Calculated properties

Compound; System; Functional; Remark; Result
α-cristobalite-type SiO2(101) with a surface NH2 concentration of 4.9 × 10¹⁸ m⁻²; "C atom (in C4H10AlO; bonded to 3 H and Al) of the adsorbed product of the step N-H* + AlMe2(OiPr) → N-AlMe(OiPr)* + CH4, coverage 0.61 × 10¹⁴ cm⁻²"; r2SCAN ΔSCF on r2SCAN+rVV10 geometries; "not checked against measurements; one of several forms of this termination; the surface is metastable, as it has a lower form; the product may have lower forms"; "C 1s core-electron binding energy shift (ΔCEBE) relative to C attached to 3 H and Al in an isolated (CH3)2AlOCH(CH3)2 molecule -1.73 eV; initial-state part of the C 1s shift (relative to C bonded to 3 H and Al in gaseous AlMe2(OiPr)) -1.08 eV; final-state contribution to the C 1s core-level binding-energy shift relative to C bonded to 3 H and Al in gas-phase AlMe2(OiPr) -0.65 eV"
H-containing N_Si complex near the SiO2/Si(001) interface (model no. 2); distance from interface 1 into the Si: 8.3 Å; HISS; "one site in one model; the passivant doesn't stay bonded at the defect; not checked against measurements"; passivation reaction energy referenced to molecular H2 (E_F at Si mid-gap, negative = exothermic) -0.76 eV
interstitial C near the interface of SiO2 on the polar faces of 4H-SiC (model 3); 4.8 Å into the amorphous SiO2 from interface 1, the Si face, (0001), of 4H-SiC against SiO2, bonded to 1 O + 1 Si at charge +2, bonded to 1 O + 2 Si at charge -2, Fermi level at the VBM of 4H-SiC, against graphite; HISS; "one site in one model; includes a wider rearrangement of the stack; its depth differs with its charge; not checked against measurements"; "formation energy of the defect with charge q = +1 4.21 eV; formation energy of the defect with charge q = -1 8.12 eV"
cubic In2O3; Te atom occupying an O lattice site (Te(O)), overall spin moment 0 μB when the defect charge is +4, 1 μB when it is +3; HISS; "it has rearranged away from the named sites; one charge is never the lowest (negative U); the host also self-traps holes; such barriers missed their lab check, and real ones can be far lower"; classical hole trapping barrier from configuration-coordinate potential energy curves, defect charge +3 before capture 0.37 eV
wurtzite AlN with substitutional Mg on 6.25% of cations, charge-compensated by N vacancies on 2.08% of the N sublattice; zero external stress, single Al45Mg3N47 SQS cell, concerted ferroelectric switching via layered hexagonal geometry; LDA; not checked against measurements; "ferroelectric switching barrier 141.0 meV per formula unit; energy difference between the reversed and initial states at fixed dopant positions 2.6 meV per formula unit"
interstitial Mo in amorphous ZrSiO4; defect charge +1, E_F at mid-gap, mean over cells (lowest-energy site in each); DD-PBE0 on r2SCAN geometries; "not checked against measurements; a learned potential made the glass"; solution energy with a gas-phase Mo atom as reference -3.11 eV
(-111) HfF4; ligand transfer F* + AlCl(CH3)2 → Cl* + AlF(CH3)2, which hands Cl to a top Hf atom (originally bonded to 6 F), 1.78 nm^2 surface supercell; transition-state theory on rev-vdW-DF2//r2SCAN+rVV10; "r2SCAN+rVV10 missed its lab check on barriers; a higher saddle may lie on the way; a lower path may exist; the products lie above the transition state"; "log10 of the surface reaction rate constant in s⁻¹ at 150 °C, from the adsorbed state 10.0; log10 of the surface reaction rate constant in s⁻¹ at 250 °C, from the adsorbed state 10.4; log10 of the surface reaction rate constant in s⁻¹ at 350 °C, from the adsorbed state 10.7"
gaseous CoCl2(thf); name: dichloro(tetrahydrofuran)cobalt; G0W0@ωB97X-D3(BJ)//ωB97X-D3(BJ); not checked against measurements; "vertical ionization energy from occupied level 1 (counted from the HOMO, degenerate levels as one) 9.9 eV; vertical ionization energy from occupied level 2 (counted from the HOMO, degenerate levels as one) 10.2 eV; vertical ionization energy from occupied level 3 (counted from the HOMO, degenerate levels as one) 10.4 eV; vertical ionization energy from occupied level 4 (counted from the HOMO, degenerate levels as one) 10.5 eV; vertical ionization energy from occupied level 5 (counted from the HOMO, degenerate levels as one) 10.9 eV; vertical ionization energy from occupied level 6 (counted from the HOMO, degenerate levels as one) 11.0 eV"
a 4-atom Ag cluster on monolayer MoSe2; unreacted with the surface; rev-vdW-DF2; the same calculation in r2SCAN+rVV10 missed its lab check; ΔE(upright or heaped − flat-lying) -0.13 eV
H-terminated diamond(111) with one H on each top C atom; reaction C-H* + ZnEt2 → C-ZnEt* + C2H6 (ligand exchange on a hydrogen-ended surface), periodic surface cell, 0.88 nm²; RPBE//r2SCAN+rVV10; not checked against measurements; "energy of adsorption before reaction, with negative values for bound states 0.29 eV; overall reaction energy, from separated reactants to separated products 0.26 eV; reaction energy ΔE, separated reactants → adsorbed products (before desorption) 0.44 eV; E_des (product) -0.17 eV"
sphalerite-type CdTe; In atom occupying a Cd lattice site complexed with a missing Te atom (In(Cd)–v(Te)), net charge -1 e; r²SCAN; such values missed their lab check, which had only other elements; "initial-state Cd 3d core-level binding-energy shift relative to the perfect crystal, averaged over 2 atoms 2.8 Å from the defect center -0.53 eV; initial-state chemical shift of the tellurium 3d binding energy for one atom 3.7 Å from the centre of the defect, referenced to the perfect lattice -0.40 eV; initial-state chemical shift of the cadmium 3d binding energy for one atom 3.7 Å from the centre of the defect, referenced to the perfect lattice 0.23 eV; initial-state Te 3d core-level binding-energy shift relative to the perfect crystal, averaged over 2 atoms 3.8 Å from the defect center -0.43 eV; initial-state Te 3d core-level binding-energy shift relative to the perfect crystal, averaged over 2 atoms 4.4 Å from the defect center -0.28 eV; initial-state Te 3d core-level binding-energy shift relative to the perfect crystal, averaged over 2 atoms 4.8 Å from the defect center -0.41 eV"
cleavage of SiH4* into SiH3* and H* on CoSi(100) with Co/Si termination and 1.9 preadsorbed Cp per nm²; cell cross-section 1.56 nm^2; harmonic transition-state theory on RPBE//rev-vdW-DF2; -; "200 °C forward rate constant, log10(k/s⁻¹) 11.7; 300 °C forward rate constant, log10(k/s⁻¹) 12.0; 400 °C forward rate constant, log10(k/s⁻¹) 12.2; log10(k_rev/s⁻¹) at 300 °C, per site at unit coverages 10.5; log10 of the unblocked reaction probability per gas-surface encounter at 300 °C (no blocking by the layer) 0.0"